Simulation summary

* chlorine trifluoride (ClF₃) (space group Cmc2₁): SCAN directional harmonic mean hole mass ⟨1/mh*⟩⁻¹ 4.068 m_0
* ordered SnS₀.₅Se₁.₅ (space group C2/m), (100) plane strained biaxially by -2%: PBE+D3(BJ) (remark: doubtful) directional harmonic mean hole mass ⟨1/mh*⟩⁻¹ 0.454 m_0
* boron nitride (BN) (space group Fmm2), uniaxial strain ε = -1.2% along [100]: LDA (VWN) directional harmonic mean hole mass ⟨1/mh*⟩⁻¹ 0.895 m_0
* Ge₂N₄Si (space group R3m), (0001) plane strained biaxially by +0.75%: DFT-PBE directional harmonic mean hole mass ⟨1/mh*⟩⁻¹ 0.705 m_0, strain energy 2.004 meV/atom, avg. in-plane stress (+ = tension) 4.564 GPa
* Pb₄S₅Sb₂Te₂ (space group R3̄m), uniaxial strain ε = -2.4% along [11̄00]: DFT-r2SCAN directional harmonic mean hole mass ⟨1/mh*⟩⁻¹ 0.138 m_0
* BaCaO₆Ti₂ (space group P4/mmm), uniaxial strain ε = -0.8% along [110]: DFT-r2SCAN (remark: doubtful) directional harmonic mean hole mass ⟨1/mh*⟩⁻¹ 1.229 m_0
* Ag₃I₄Na (space group P4̄3m), (001) plane strained biaxially by +1.5%: DFT-PBEsol directional harmonic mean hole mass ⟨1/mh*⟩⁻¹ 0.536 m_0, strain energy 0.617 meV/atom, avg. in-plane stress (+ = tension) 0.192 GPa
* BaO₆SrZr₂ (space group P4/mmm): BLYP (remark: doubtful) directional harmonic mean hole mass ⟨1/mh*⟩⁻¹ 1.357 m_0
* GeHfO₈Si₂ (space group Pmmm): revTPSS directional harmonic mean hole mass ⟨1/mh*⟩⁻¹ 1.646 m_0
* InGaAlP3 (space group P3m1): DFT-r2SCAN directional harmonic mean hole mass ⟨1/mh*⟩⁻¹ 0.272 m_0, isotropic shear modulus μ (Hill approximation) 45.81 GPa, modulus of elasticity (Hill average) 115.5 GPa, elastic stiffness c11 147.8 GPa, elastic stiffness c12 48.77 GPa
* otavite (cadmium(II) carbonate) (space group R3̄c), (0001) plane strained biaxially by +3%: MS2 directional harmonic mean hole mass ⟨1/mh*⟩⁻¹ 1.650 m_0
* Hf₂O₆PbSr (space group P4/mmm): DFT-r2SCAN (remark: doubtful) directional harmonic mean hole mass ⟨1/mh*⟩⁻¹ 1.473 m_0
* ordered ZnS₀.₅Se₀.₅ (space group P3m1): WC directional harmonic mean hole mass ⟨1/mh*⟩⁻¹ 0.332 m_0
* CdO₇Zn₆ (space group C2/m): DFT-PBE (remark: doubtful) directional harmonic mean hole mass ⟨1/mh*⟩⁻¹ 0.794 m_0
* titanium(IV) oxide (TiO₂) (space group Fm3̄m), with the lattice vectors of ZrO₂: DFT (LDA) directional harmonic mean hole mass ⟨1/mh*⟩⁻¹ 0.563 m_0 [experiment: unstrained TiO2 (anatase, I41/amd): hole mass = 0.8 m_e]
* GeMgSr (space group F4̄3m), with the lattice vectors of CaMgGe: DFT (LDA) directional harmonic mean hole mass ⟨1/mh*⟩⁻¹ 0.468 m_0, isotropic shear modulus μ (Hill approximation) 27.84 GPa, modulus of elasticity (Hill average) 73.25 GPa, elastic stiffness c11 124.2 GPa, elastic stiffness c12 37.33 GPa